Calculated properties

Calculations on Na$_2$InBiCl$_6$ (R3, no. 146) (using the Na$_2$InBiBr$_6$ cell parameters) with PBEsol yield a theoretical band-gap energy of 2.75 eV.

With r2SCAN+D3(BJ), we obtain for CI$_4$ (I$\bar{4}$2m, no. 121) (+0.8% uniaxial deformation along [110]) a theoretical band-gap energy of 1.07 eV.